| Formula | System | Functional | Remark | Energy relative to the wurtzite phase [meV per formula unit] |
|---|---|---|---|---|
| layered hexagonal (held flat) AlN with Mg on 8.33% of the cation sites and Ta on 4.17% of the cation sites | stress-free, one quasi-random Al42Mg4Ta2N48 cell | r2SCAN+rVV10 | not checked against measurements | 164.2 |
| nonpolar layered hexagonal Al0.75Sc0.25N with its layers held flat and hafnium substituting for 8.33% of the cations and carbon for 8.33% of the anions | stress-free, one quasi-random Al32Sc12Hf4C4N44 cell | DFT-LDA | not checked against measurements | 57.2 |
| B1-phase AlN with In occupying 8.33% of cation sites | stress-free, one quasi-random Al44In4N48 cell | r2SCAN meta-GGA | the same calculation in r2SCAN+rVV10 missed its lab check | 439.3 |
| zincblende Ga0.75Sc0.25N with 8.33% Al cation substitution | stress-free, one quasi-random Ga32Sc12Al4N48 cell | HSE06 on r2SCAN+rVV10 geometries | not checked against measurements | 58.0 |
| calcium and tantalum co-doped zinc blende GaN, 8.33 at.% Ca and 4.17 at.% Ta on the cation sublattice | stress-free, one quasi-random Ga42Ca4Ta2N48 cell | DFT-LDA | not checked against measurements | 62.2 |
| zinc blende AlN with Gd on 4.17% of the cation sites | stress-free, one quasi-random Al46Gd2N48 cell | DFT (PBEsol) | not checked against measurements | 50.5 |
| magnesium and silicon co-doped zinc blende GaN, 12.5 at.% Mg and 12.5 at.% Si on the cation sublattice | stress-free, one quasi-random Ga36Mg6Si6N48 cell | r2SCAN+rVV10 | not checked against measurements | -17.5 |
| layered hexagonal (held flat) ZnO with Ca on 50% of the cation sites | stress-free, one quasi-random Zn24Ca24O48 cell | DFT-LDA | not checked against measurements | 20.4 |
| (Ca, Hf) co-doped layered hexagonal GaN with 4.17% Ca and 4.17% Hf on the cation sites, layers held flat | stress-free, one quasi-random Ga44Ca2Hf2N48 cell | DFT-LDA | not checked against measurements | 403.5 |
| planar-constrained layered hexagonal phase of AlN with scandium occupying entire c-axis columns at a cation fraction of 33.3% | stress-free, Al32Sc16N48 cell | DFT (PBEsol) | not checked against measurements | 70.1 |
| calcium and silicon co-doped zinc blende AlN, 4.17 at.% Ca and 4.17 at.% Si on the cation sublattice | stress-free, one quasi-random Al44Ca2Si2N48 cell | HSE06 on r2SCAN+rVV10 geometries | not checked against measurements | 67.4 |
| nonpolar layered hexagonal GaN with its layers held flat and zinc substituting for 2.08% of the cations and oxygen for 2.08% of the anions | stress-free, one quasi-random Ga47ZnN47O cell | DFT-LDA | not checked against measurements | 473.8 |
| planar-constrained layered hexagonal phase of GaN with scandium occupying entire c-axis columns at a cation fraction of 16.7% | stress-free, Ga40Sc8N48 cell | DFT (PBEsol) | not checked against measurements | 322.1 |
| rock salt Al0.83Sc0.17N with Ga on 50% of the cation sites | stress-free, one quasi-random Ga24Al16Sc8N48 cell | DFT-LDA | the same calculation in r2SCAN+rVV10 missed its lab check | 406.4 |
| layered hexagonal (held flat) GaN with Sc on 25% of the cation sites, with the dopants confined to every second basal plane | stress-free, Ga36Sc12N48 cell | DFT-LDA | not checked against measurements | 269.9 |
| B1-phase AlN with In occupying 8.33% of cation sites | stress-free, one quasi-random Al44In4N48 cell | DFT (PBEsol) | the same calculation in r2SCAN+rVV10 missed its lab check | 317.9 |
| B1-phase AlN with Sc occupying 16.7% of cation sites | stress-free, one quasi-random Al40Sc8N48 cell | DFT (PBEsol) | the same calculation in r2SCAN+rVV10 missed its lab check | 108.7 |
| zincblende AlN with 41.7% Sc cation substitution | stress-free, one quasi-random Al28Sc20N48 cell | DFT-LDA | not checked against measurements | 154.1 |
| rock salt GaN with Be on 2.08% of the cation sites and O on 2.08% of the anion sites | stress-free, one quasi-random Ga47BeN47O cell | DFT-LDA | the same calculation in r2SCAN+rVV10 missed its lab check | 865.5 |
| NaCl-type GaN with beryllium substituting for 4.17% of the cations and oxygen for 4.17% of the anions | stress-free, one quasi-random Ga46Be2N46O2 cell | r2SCAN+rVV10 | this method missed its lab check | 861.1 |
| zincblende Al0.83Sc0.17N with 12.5% Lu cation substitution | stress-free, one quasi-random Al34Sc8Lu6N48 cell | DFT (PBEsol) | not checked against measurements | 95.6 |
| zincblende GaN with 50% Sc cation substitution | stress-free, one quasi-random Ga24Sc24N48 cell | DFT (PBEsol) | not checked against measurements | 32.2 |
| magnesium and tin co-doped AlN, rocksalt phase, at 12.5% and 12.5% of the cation sites, respectively | stress-free, one quasi-random Al36Mg6Sn6N48 cell | HSE06 on r2SCAN+rVV10 geometries | the same calculation in r2SCAN+rVV10 missed its lab check | 295.9 |
| zinc blende GaN with Lu on 4.17% of the cation sites | stress-free, one quasi-random Ga46Lu2N48 cell | DFT (PBEsol) | not checked against measurements | 16.2 |